Simulation summary

Formula	Space group	System	Theory	Remark	Result
NiSnSb	R3̄m	substitutional Bi impurity at the Sb site, 1/8 substitution	SOGGA	-	N(E) within ~0.4 eV of E_F 0.505 states/eV per atom
NbAu₂	I4/mmm	neutral Au antisite on the Nb site, 27-atom supercell	DFT-r2SCAN	-	N(E) within ~0.4 eV of E_F 0.638 states/eV per atom
eta2-AlCu	C2/m	Hg substituting for Al (next to 3 Al and 8 Cu), 5% Hg	DFT-r2SCAN	-	N(E) within ~0.4 eV of E_F 0.210 states/eV per atom
Ta₂TiC₃	Pmmm	-	DFT-PBEsol	-	N(E) within ~0.4 eV of E_F 0.310 states/eV per atom
WVS₄	P3̄m1	substitutional Cr impurity at the vanadium site, 1/6 substitution	DFT-PBEsol	doubtful: the run may have ended in a false, metastable or unconverged electronic or spin state	N(E) within ~0.4 eV of E_F 0.388 states/eV per atom; total magnetization of the cell 0.000 μB; maximum local spin moment 0.000 μB
HfAuIn	Cmcm	substitutional Cu impurity at the Au site, 1/10 substitution	DFT-HSE06	-	N(E) within ~0.4 eV of E_F 0.299 states/eV per atom
ScHfN2	P63/mmc	O substituting for N, 1 in 16	r2SCAN+D3(BJ)	-	N(E) within ~0.4 eV of E_F 0.278 states/eV per atom
1T-NbTe₂	P3̄m1	substitutional Sn impurity at the Te site, with 25% tin	MS2	-	N(E) within ~0.4 eV of E_F 0.581 states/eV per atom
Nb₃CN₂	R32	substitutional Hf impurity at the Nb site (site 1 of 2), 1/24 substitution	DFT-HSE06	-	N(E) within ~0.4 eV of E_F 0.286 states/eV per atom
Sc5Ga2Si	Fmmm	neutral Sc vacancy (11-fold site), 32-atom cell	DFT-PBEsol	doubtful: it relaxed to a cell whose proportions differ from the given one's by over 8%	N(E) within ~0.4 eV of E_F 1.012 states/eV per atom
MoSi	P4/nmm	neutral missing Mo atom, 32-atom supercell	r2SCAN+D3(BJ)	-	N(E) within ~0.4 eV of E_F 0.373 states/eV per atom
Hf4NiSi	I422	Au substituting for Ni, 1 in 4	r2SCAN+rVV10	doubtful: the average over energy may be far from the value at the Fermi level itself, and can even change the other way	N(E) within ~0.4 eV of E_F 0.982 states/eV per atom
RhIr2Te6	C2/m	Bi substituting for Te (next to 3 Ir), 8.33% Bi	DFT-r2SCAN	-	N(E) within ~0.4 eV of E_F 0.338 states/eV per atom
RhCoRu₂Ni₂	Cm	-	r2SCAN+rVV10	-	N(E) within ~0.4 eV of E_F 1.165 states/eV per atom; spin polarization near the Fermi level -10.34 %; maximum local spin moment 2.033 μB
HfTaNi₆	P6̄m2	substitutional Al impurity at the Ni site (site 1 of 2), 1/18 substitution	HISS	-	N(E) within ~0.4 eV of E_F 0.284 states/eV per atom
USn₃	P4/mmm	neutral missing Sn atom (site 2 of 2), 32-atom supercell	DFT-r2SCAN	-	N(E) within ~0.4 eV of E_F 0.698 states/eV per atom; spin polarization near the Fermi level -0.44 %; total magnetization of the cell 0.702 μB; maximum local spin moment 2.453 μB
TiAl₇	P2/m	substitutional Zr impurity at the Ti site, 1/4 substitution	DFT-PBEsol	-	N(E) within ~0.4 eV of E_F 0.466 states/eV per atom
Sn4Sb3Te	Cmmm	-	HSE12s	-	N(E) within ~0.4 eV of E_F 0.418 states/eV per atom
ScAuIn	P6̄2m	neutral missing Au atom (next to 3 In and 6 Sc), 27-atom supercell	HSE12	-	N(E) within ~0.4 eV of E_F 0.248 states/eV per atom
Ta₄CrRh	P2/m	-	DFT-r2SCAN	-	N(E) within ~0.4 eV of E_F 0.595 states/eV per atom
MgScCuZn	F4̄3m	-	DFT-HSE06	-	N(E) within ~0.4 eV of E_F 0.407 states/eV per atom
orthorhombic MnAl₆	-	-	HISS	-	N(E) within ~0.4 eV of E_F 0.199 states/eV per atom
Zr₂NiAu₃Al₂	P3m1	substitutional Ti impurity at the Zr site (next to 6 Al, 7 Au and 1 Ni), with 25% titanium	r2SCAN+rVV10	-	N(E) within ~0.4 eV of E_F 0.492 states/eV per atom
Ba2LaHfO6	C2/m	Sc substituting for Hf, 1 in 4	DFT-PBEsol	-	N(E) within ~0.4 eV of E_F 0.844 states/eV per atom
Mg5Ag6Al	C2/m	-	WC	-	N(E) within ~0.4 eV of E_F 0.271 states/eV per atom
TaW3S2Se6	P3m1	neutral Se vacancy (site 2 of 6), 36-atom cell	DFT (LDA)	doubtful: the average over energy may be far from the value at the Fermi level itself, and can even change the other way	N(E) within ~0.4 eV of E_F 0.242 states/eV per atom
Ba₂Au₂SnAs	P6̄m2	-	HSE12s	doubtful	N(E) within ~0.4 eV of E_F 0.376 states/eV per atom
Ti₅TaAl₂C₄	P3̄m1	neutral missing C atom (next to 6 Ti), 48-atom supercell	DFT-HSE06	-	N(E) within ~0.4 eV of E_F 0.293 states/eV per atom
Zr2BTe	P63/mmc	-	HSE12s	-	N(E) within ~0.4 eV of E_F 0.369 states/eV per atom
Zn₇Al	C2/m	-	optB88-vdW	-	N(E) within ~0.4 eV of E_F 0.324 states/eV per atom
Sr2ScIr4Ge3	P-4m2	-	r2SCAN+D3(BJ)-ATM	-	N(E) within ~0.4 eV of E_F 0.432 states/eV per atom
Fe₂Si	P3̄m1	substitutional Sb impurity at the Si site, 1/12 substitution	BEEF-vdW	-	N(E) within ~0.4 eV of E_F 0.650 states/eV per atom; spin polarization near the Fermi level 25.49 %; total magnetization of the cell 25.24 μB; maximum local spin moment 2.595 μB